{"formula": "a Si dangling bond (backed by two Ge and one O) with added NH2 near the interface of HfO2/SiO2 on Si0.75Ge0.25(001) strained to Si", "case": "0.4 Å into the Si0.75Ge0.25 from interface 4, the lower (001) face of Si0.75Ge0.25 against SiO2", "xc": "HSE06", "remark": "one site in one model; shallow levels aren't counted; a lower structure may be missing", "stable charge across the gap of Si0.75Ge0.25 [e]": 0.00}
{"formula": "a Si dangling bond (backed by two O and one Si) with added F near the interface of SiO2 on Si0.75Ge0.25(110) strained to Si", "case": "1.4 Å into the amorphous SiO2 from interface 1", "xc": "r2SCAN", "remark": "one site in one model; shallow levels aren't counted; a lower structure may be missing", "stable charge across the gap of Si0.75Ge0.25 [e]": 0.00}